DFT results

Ge1 Ni3 S4 (space group Amm2) by GGA-PBEsol -> calculated energy gap 0.00 eV
CaBi<sub>2</sub>TiO<sub>6</sub> (calcium bismuth titanium oxide) (space group R3), at a pressure of 8 GPa by AM05 (remark: doubtful) -> hole effective mass m<sub>h</sub>* harmonically averaged over directions 1.851 mₑ
NaTaI6 (space group C2/m), +2% biaxial strain in the (010) plane by HSE06+D3 -> calculated E<sub>g</sub> (direct) 1.821 eV, strain energy per atom 1.970 meV/atom, ⟨σ<sub>∥</sub>⟩ (tension positive) 0.380 GPa
HfPd2NiGe2 (space group P-4m2), on the lattice of TiPd2NiGe2 by GGA-PBEsol -> density of states within about 0.2 eV of the Fermi energy 0.635 states/eV per atom